Simulation summary

Task: estimate the DFT (r2SCAN) result for a (010) film of TiIrSi2 (about 9 Å thick (on the ordered crystal's own axes), with Ge for the outermost Si).
Answer: computed band gap 0.0 eV

Q: What does vdW-DF give for α-tungsten monoboride(110) surface [I4<sub>1</sub>/amd, No. 141] (5.5 Å thick)?
A: The E<sub>vac</sub> − E<sub>F</sub> is 4.7 eV.

Task: estimate the DFT (LDA) result for MnBi2Te4 [R-3m].
Answer: magnetization M 0.7 μ_B/atom

Q: What does DFT (PBE) give for TaRe(100) surface [Cmmm, No. 65] (11.0 Å thick)?
A: The DOS near E<sub>F</sub> (about ±0.2 eV) is 0.826 states/eV per atom.

Task: estimate the r2SCAN+rVV10+SOC result for Hf<sub>2</sub>CSi(100) surface [Pmn2<sub>1</sub>, No. 31] (4.8 Å thick).
Answer: DOS near E<sub>F</sub> (about ±0.2 eV) 0.716 states/eV per atom

Task: estimate the DFT (LDA) result for Nb<sub>3</sub>VC<sub>2</sub>N<sub>2</sub> [P-6m2, No. 187].
Answer: DOS near E<sub>F</sub> (about ±0.4 eV) 0.470 states/eV per atom

Q: What does hybrid DFT (HSE06) give for rock-salt lead(II) selenide(110) surface (8.8 Å thick)?
A: The ionization potential (IP) is 5.1 eV.

Q: What does MACE-MPA-0 (machine-learned potential) give for Nb<sub>6</sub>GaGe [Pm-3, No. 200]?
A: The ΔE<sub>mix</sub> vs. Pm-3n Nb<sub>3</sub>Ge and Pm-3n Nb<sub>3</sub>Ga is 0.700 meV per atom.

Task: estimate the DFT (PBEsol) result for neutral V<sub>Ge</sub> in Si<sub>2</sub>CGe [R3m, No. 160] (pure-element reservoirs, 28-atom supercell) (remark: doubtful).
Answer: defect formation energy -2.3 eV

Q: What does DFT (PBEsol) give for hafnium titanate(001) surface [P2<sub>1</sub>, No. 4] (15.2 Å thick)?
A: The ionization potential (IP) is 4.2 eV.

Q: What does DFT (r2SCAN) give for ScInN<sub>2</sub> [R-3m, No. 166]?
A: The a-axis length is 3.253 Å and the lattice constant c is 31.61 Å.

Q: What does DFT (PBE) give for In<sub>2</sub>GaAl<sub>2</sub>P<sub>5</sub>(11-20) surface [R3m, No. 160] (8.0 Å thick)?
A: The ionization potential (IP) is 5.4 eV.

Q: What does r2SCAN+D3(BJ)-ATM give for orthorhombic Ta2WMoP4 [Amm2, No. 38]?
A: The DOS near E<sub>F</sub> (about ±0.4 eV) is 0.326 states/eV per atom.

Measurements on bulk AlAs (F-43m) find a smallest direct gap of 2.9 eV (300 K).
Task: estimate the PBE0@PBE result for WZ aluminum arsenide(11-20) surface (8.0 Å thick).
Answer: computed lowest direct band-gap energy E<sub>dir</sub> 2.991 eV

Q: What does DFT (r2SCAN) give for monoclinic Pb4Sn2SeSTe4 [Cm]?
A: The atomic volume is 32 A^3/atom.

Task: estimate the hybrid DFT (HSE06) result for Al<sub>2</sub>NP(11-20) surface [P3m1, No. 156] (5.2 Å thick).
Answer: computed band gap 2.3 eV

Q: What does DFT (PBEsol) give for Sn<sub>3</sub>Si<sub>5</sub>GeC<sub>9</sub> [P31m, No. 157]?
A: The crystal density is 5.067 g cm⁻³, the avg. NN distance r<sub>NN</sub> is 1.928 Å, the a-axis length is 5.649 Å, the lattice constant c is 8.032 Å, the avg. distance from Si to its 4 NNs is 1.940 Å and the avg. distance from Ge to its 4 NNs is 2.020 Å.

Task: estimate the DFT (LDA) result for Sn<sub>3</sub>Si [P1, No. 1].
Answer: DOS near E<sub>F</sub> (about ±0.4 eV) 0.239 states/eV per atom

Task: estimate the PET-OMat-S (machine-learned potential) result for MgCdTe<sub>2</sub> [P3m1, No. 156].
Answer: atomic volume 35 A^3/atom

Task: estimate the DFT (LDA) result for Pb<sub>Al</sub> in TaAlB<sub>4</sub> [Pmmm, No. 47] (1 out of 4).
Answer: DOS near E<sub>F</sub> (about ±0.4 eV) 0.249 states/eV per atom

Q: What does DFT (PBEsol) give for Sn<sub>3</sub>SiO<sub>8</sub> [C2/m, No. 12]?
A: The formation energy per atom is -2.0 eV per atom.

Task: estimate the DFT (PBE) result for neutral V<sub>O</sub> (site 4 of 6) in Mg<sub>3</sub>CdZn<sub>4</sub>O<sub>8</sub> [Pm, No. 6] (supercell of 32 atoms).
Answer: average outward relaxation of the first-neighbor shell around the defect -0.151 Å and displacement d<sub>max</sub> of the most displaced host atom 0.444 Å

Q: What does DFT (LDA) give for CuAl2S4 [R3m] (remark: doubtful: it includes the strain energy of another functional's geometry)?
A: The formation energy per atom is -0.9 eV per atom.

Task: estimate the DFT (LDA) result for Sn<sub>In</sub> (next to 3 As and 1 P) in In<sub>2</sub>PAs [P3m1, No. 156] (1 out of 18) (remark: doubtful: it includes the strain energy of another functional's geometry).
Answer: ΔE<sub>sub</sub> 0.6 eV